According to r2SCAN with HSE06 band edges, a F vacancy (VF) in cubic CaF₂ has an emission linewidth at 300 K for hole capture by the 0 charge state of 0.79 eV.